First-principles data

When BaPtZn2Ga [Imm2] is calculated with r²SCAN, the absolute value of the nuclear quadrupole coupling constant of gallium is 20.9 MHz and the highest-frequency Ga NQR line is 10.4 MHz.
When Zr2AuZn6 [P-3m1] is calculated with r²SCAN, the absolute value of the nuclear quadrupole coupling constant of zinc is 5.58 MHz and the highest-frequency Zn NQR line is 1.48 MHz.
We ran r²SCAN on hexagonal Mg3PdPt2In3 [P-62m] and found that its absolute value of the nuclear quadrupole coupling constant of palladium is 85.3 MHz, its highest-frequency Pd NQR line is 25.6 MHz, its electric field gradient V_zz at In is 8.28 ×10²¹ V/m², its quadrupole asymmetry parameter for indium is 0.59, its absolute value of the nuclear quadrupole coupling constant of indium is 155 MHz and its highest-frequency In NQR line is 25.0 MHz.
We ran r²SCAN on SrTiSi3O9 [P-6c2] and found that its absolute value of the nuclear quadrupole coupling constant of titanium is 0.527 MHz, its highest-frequency Ti NQR line is 0.113 MHz, its electric field gradient V_zz at Si is 2.59 ×10²¹ V/m² and its quadrupole asymmetry parameter for silicon is 0.64.